With transition-state theory on optB88-vdW//r2SCAN+rVV10, we obtain for the reaction [C6H5S]* + Ru(tmm)(CO)3 → [C6H5S]Ru(tmm)(CO)2* + CO (Ru(tmm)(CO)3 = tricarbonyl(trimethylenemethane)ruthenium) at a full inhibitor layer of benzenethiol (bound by PhSH + NH2* → C6H5S* + NH3; 3.4 per nm²), less one molecule per cell, on a-Si₃N₄ surface bearing 4.3 NH₂ groups and 4.3 NH groups per nm² (cell footprint 1.16 nm², gas pressure set to 10 Pa) (remark: not checked against measurements; its edge-sharing tetrahedra may be unusually reactive; no saddle was found; one patch of a glass that a learned potential made; the products lie above the transition state; the slab has a lower form; with estimated vibrations) a common logarithm of the net per-site reaction rate in s⁻¹ at 150 °C, competition from other reactions ignored of -17.0, a common logarithm of the net per-site reaction rate in s⁻¹ at 250 °C, competition from other reactions ignored of -13.5 and a common logarithm of the net per-site reaction rate in s⁻¹ at 350 °C, competition from other reactions ignored of -11.2. With transition-state theory on optB88-vdW//r2SCAN+rVV10, we obtain for the reaction O-H* + Hf(OtBu)4 → O-Hf(OtBu)3* + tBuOH (Hf(OtBu)4 = tetrakis(tert-butoxo)hafnium) on a-HfO₂ slab with 6.7 surface OH per nm² (cell footprint 2.39 nm², gas pressure set to 10 Pa) (remark: r2SCAN+rVV10 missed its lab check on sticking probabilities; includes a surface proton's move; one patch of a glass that a learned potential made) a common logarithm of the net per-site reaction rate in s⁻¹ at 150 °C, competition from other reactions ignored of 4.1, a common logarithm of the net per-site reaction rate in s⁻¹ at 250 °C, competition from other reactions ignored of 4.0, a common logarithm of the net per-site reaction rate in s⁻¹ at 350 °C, competition from other reactions ignored of 4.0 and a common logarithm of the net per-site reaction rate in s⁻¹ at 450 °C, competition from other reactions ignored of 4.0. With transition-state theory on rev-vdW-DF2//r2SCAN+rVV10, we obtain for the reaction O-H* + WCl5 → O-WCl4* + HCl at a full inhibitor layer of (dimethylamino)trimethylsilane (bound by SiMe3(NMe2) + H* → SiC3H9* + C2H7N; 2.7 per nm²) on a-Al₂O₃ slab with 7.2 surface OH per nm² (cell footprint 1.11 nm², gas pressure set to 10 Pa) (remark: not checked against measurements; from a constrained structure, not a true saddle; one patch of a glass that a learned potential made; the slab has a lower form; with estimated vibrations) a common logarithm of the net per-site reaction rate in s⁻¹ at 250 °C, competition from other reactions ignored of -10.3, a common logarithm of the net per-site reaction rate in s⁻¹ at 400 °C, competition from other reactions ignored of -8.1 and a common logarithm of the net per-site reaction rate in s⁻¹ at 550 °C, competition from other reactions ignored of -6.7. With transition-state theory on HSE06-D3(BJ)//r2SCAN+rVV10, we obtain for the reaction O-H* + HfCp2Me2 → O-Hf(C5H5)2Me* + CH4 (HfCp2Me2 = bis(cyclopentadienyl)dimethylhafnium) on methylated amorphous SiO₂ with 2.8 × 10¹⁴ Si-CH₃/cm² and 1.4 × 10¹⁴ OH/cm² (SiOCH model) (cell footprint 1.45 nm², gas pressure set to 10 Pa) (remark: r2SCAN+rVV10 missed its lab check on sticking probabilities; one patch of a glass that a learned potential made; the slab may have a lower form) a common logarithm of the net per-site reaction rate in s⁻¹ at 150 °C, competition from other reactions ignored of 1.5, a common logarithm of the net per-site reaction rate in s⁻¹ at 250 °C, competition from other reactions ignored of 0.7, a common logarithm of the net per-site reaction rate in s⁻¹ at 350 °C, competition from other reactions ignored of 0.1 and a common logarithm of the net per-site reaction rate in s⁻¹ at 450 °C, competition from other reactions ignored of -0.3. With transition-state theory on optB88-vdW//r2SCAN+rVV10, we obtain for the reaction RuCpEt(CO)2 → C9H9O2Ru* + H* (by C-H scission; RuCpEt(CO)2 = dicarbonyl(cyclopentadienyl)(ethyl)ruthenium) on bare Ru(0001) surface (cell footprint 1.01 nm², gas pressure set to 10 Pa) (remark: r2SCAN+rVV10 missed its lab check on sticking probabilities; a lower path may exist; with estimated vibrations) a common logarithm of the net per-site reaction rate in s⁻¹ at 150 °C, competition from other reactions ignored of 4.2, a common logarithm of the net per-site reaction rate in s⁻¹ at 250 °C, competition from other reactions ignored of 4.2, a common logarithm of the net per-site reaction rate in s⁻¹ at 350 °C, competition from other reactions ignored of 4.1 and a common logarithm of the net per-site reaction rate in s⁻¹ at 450 °C, competition from other reactions ignored of 4.1.